gas-phase conversion of NbF₅ to Nb(SiH₃)F₄ via silylation by Si₂H₆ with release of SiH₃F
functional: ωB97X-D3(BJ)
entropy of reaction at 298 K and 1 bar: 15.4 J/(mol K)

protonolysis reaction GeCl₂(NH₂)₂(g) + NH₃(g) → GeCl(NH₂)₃(g) + HCl(g)
functional: ωB97X-D3(BJ)
entropy of reaction at 298 K and 1 bar: -1.2 J/(mol K)
ZPE correction to ΔH_rxn: -8.7 kJ mol⁻¹

gas-phase reaction Hf(N(CH3)2)3Cp + SiH3NHSiH3 → Hf(N(SiH3)2)(N(CH3)2)2Cp + HN(CH3)2, second reactant: a molecular model of an imide bridge; surface modeled: silicon nitride
functional: ωB97X-D3(BJ)
entropy of reaction at 298 K and 1 bar: -26.5 J/(mol K)

WBr₅ + AlCl₃ → WBr₄Cl + AlBrCl₂ (gas-phase ligand exchange)
functional: ωB97X-D3(BJ)
entropy of reaction at 298 K and 1 bar: 11.0 J/(mol K)
ZPE correction to ΔH_rxn: 0.3 kJ mol⁻¹

insertion SiH₂Cl₂(g) + GeH₂(g) → GeH₂ClSiH₂Cl(g)
functional: ωB97X-D3(BJ)
entropy of reaction at 298 K and 1 bar: -147.4 J/(mol K)
ZPE correction to ΔH_rxn: 12.9 kJ mol⁻¹

gas-phase abstraction Ir(EtCp)(CO)2 + H → Ir(cyclo[C(CH2CH2)CHCHCHCH])(CO)2 + H2
functional: ωB97X-D3(BJ)
entropy of reaction at 298 K and 1 bar: 24.2 J/(mol K)
ZPE correction to ΔH_rxn: -13.3 kJ mol⁻¹

GaF₃ + SiCl(CH₃)₃ → GaClF₂ + SiF(CH₃)₃ (gas-phase ligand exchange)
functional: ωB97X-D3(BJ)
entropy of reaction at 298 K and 1 bar: 10.2 J/(mol K)
ZPE correction to ΔH_rxn: 0.1 kJ mol⁻¹

gas-phase oxidative addition of PH₃ to RhCl(CO) to form RhH(PH₂)Cl(CO)
functional: ωB97X-D3(BJ)
entropy of reaction at 298 K and 1 bar: -142.4 J/(mol K)
ZPE correction to ΔH_rxn: 8.6 kJ mol⁻¹

protonolysis reaction GeCl₃NH₂(g) + NH₃(g) → GeCl₂(NH₂)₂(g) + HCl(g)
functional: ωB97X-D3(BJ)
entropy of reaction at 298 K and 1 bar: -7.5 J/(mol K)
ZPE correction to ΔH_rxn: -6.5 kJ mol⁻¹

gas-phase protonolysis WOCl₄ + HN(CH₃)₂ → WO(N(CH₃)₂)Cl₃ + HCl
functional: ωB97X-D3(BJ)
entropy of reaction at 298 K and 1 bar: -10.4 J/(mol K)
ZPE correction to ΔH_rxn: -12.4 kJ mol⁻¹

abstraction reaction RhH(CO)₄ + Cl → Rh(CO)₄ + HCl in the gas phase
functional: ωB97X-D3(BJ)
entropy of reaction at 298 K and 1 bar: 27.5 J/(mol K)
ZPE correction to ΔH_rxn: -6.2 kJ mol⁻¹

RuF₅ + GeH₄ → RuHF₄ + GeH₃F (gas-phase ligand exchange)
functional: ωB97X-D3(BJ)
entropy of reaction at 298 K and 1 bar: 16.9 J/(mol K)
ZPE correction to ΔH_rxn: 2.3 kJ mol⁻¹